- wurtzite Al0.75Sc0.25N with O on 6.25% of the anion sites and compensating vacancies on 2.08% of the cation sites, (0001) film at -1% biaxial strain, one quasi-random Al35Sc12N45O3 cell, uniform polarization reversal through the layered hexagonal structure: r2SCAN+rVV10 (remark: this method missed its lab check; real films switch at far lower fields) homogeneous-switching coercive field from the path's steepest slope, forward 32.1 MV/cm, theoretical intrinsic coercivity from the steepest slope of the polarization-reversal path, backward 30.8 MV/cm
- Ge,Sn-codoped polar orthorhombic ZrO2 (Pca2₁) with 3.12% Ge and 3.12% Sn on the cation sites, stress-free, one quasi-random Zr30GeSnO64 cell, uniform polarization reversal through the tetragonal structure: r2SCAN (remark: the same calculation in r2SCAN+rVV10 missed its lab check; real films switch at far lower fields) homogeneous-switching coercive field from the path's steepest slope, forward 6.9 MV/cm, theoretical intrinsic coercivity from the steepest slope of the polarization-reversal path, backward 7.5 MV/cm